{"compound": "PbGe2Br3Cl3", "space_group": "P1", "method": "optB86b-vdW", "density [g/cm³]": 4.39}
{"compound": "B1 strontium sulfide", "observed": "density = 3.643 g/cm³", "method": "optB86b-vdW", "density [g/cm³]": 3.68, "energy above competing phases [meV/atom]": -362}
{"compound": "Na2NiO3", "space_group": "C2/m, No. 12", "method": "r2SCAN+U", "density [g/cm³]": 4.24, "energy above competing phases [meV/atom]": 21}
{"compound": "Lu2NCl2", "space_group": "P-3m1", "method": "rev-vdW-DF2", "density [g/cm³]": 7.60, "states at Fermi level [per eV per atom]": 0.231}
{"compound": "PdSbPo", "space_group": "R3", "method": "r2SCAN+rVV10", "density [g/cm³]": 9.72, "energy above competing phases [meV/atom]": 5, "cohesive energy [eV/atom]": 3.53, "states at Fermi level [per eV per atom]": 0.43}
{"compound": "TlPbSb", "space_group": "P-6m2", "method": "LDA", "density [g/cm³]": 10.52, "states at Fermi level [per eV per atom]": 0.46}
{"compound": "BaCu2Sb4", "space_group": "I4/mmm, No. 139", "method": "r2SCAN", "density [g/cm³]": 6.03, "energy above competing phases [meV/atom]": 151, "cohesive energy [eV/atom]": 3.10, "states at Fermi level [per eV per atom]": 0.38}
{"compound": "K2SnSe3", "space_group": "Cmce, No. 64", "observed": "K2SnSe3 (triclinic, P-1): density = 3.53 g/cm³ (single crystal, calculated from X-ray cell)", "method": "r2SCAN+rVV10", "density [g/cm³]": 4.09, "energy above competing phases [meV/atom]": -9}